{"formula": "Cs₂PdNp₃O₁₂", "sg": "R-3m, #166", "xc": "r²SCAN+U", "E above hull [meV/atom]": 0.0, "theoretical density [g/cm³]": 6.76}